[r2SCAN molecular dynamics] β-Si3N4(0001) with 6.0 NH2 and 6.0 NH per nm², after 4.0 exchanges per nm² of NH2 for F, one impact of a neutral 50 eV Ar atom, incident along the normal, aimed at a point 0.1 Å from the highest Si atom, on a line that passes 0.54 Å from H 0.8 Å above the top and 0.95 Å from N at the top, slab at 0 K (remark: not checked against measurements; one trajectory, not a mean): KE of reflected Ar = 3.03 eV, final-to-initial energy ratio of scattered Ar = 6.1 %, kinetic energy of the H2 ejected from the front = 1.33 eV, exit angle of the H2 ejected from the front (from the normal) = 36 degrees, rotational and vibrational kinetic energy of the H2 ejected from the front (as it comes clear) = 0.82 eV, polar exit angle θf of scattered Ar, measured from the normal = 31 °
[r2SCAN molecular dynamics] Si0.5Ge0.5(100)-p(2×2) (clean, buckled dimers), one impact of a neutral 50 eV Ar atom, incidence along the surface normal, lateral distance 0.80 Å to an Ge atom at the top and 1.81 Å to an Ge atom 1.5 Å below the top, slab temperature 0 K (remark: not checked against measurements; one trajectory, not a mean): KE of reflected Ar = 0.57 eV, final-to-initial energy ratio of scattered Ar = 1.1 %, kinetic energy of the Ge ejected from the front = 2.35 eV, exit angle of the Ge ejected from the front (from the normal) = 19 degrees, polar exit angle θf of scattered Ar, measured from the normal = 28 °, lab-frame scattering angle of reflected Ar w.r.t. its incident direction = 152 °